Simulation summary

Y2WO6 in P212121, F on O's site, site 4a at 0.08 0.84 0.03
functional: r2SCAN with HSE06 band edges
ZPL position for hole capture by a center of charge 0: 4.10 eV
relaxation energy E_rel (hole capture, initial charge 0): 0.97 eV
mean energy of the phonons coupled to hole capture by a centre of charge 0: 81 meV
lower-bound estimate of the Huang–Rhys parameter S for hole trapping in charge state 0: 12.0
classical hole capture barrier (q = 0): 2.52 eV
luminescence band maximum for radiative capture of a hole by the defect with charge 0: 3.13 eV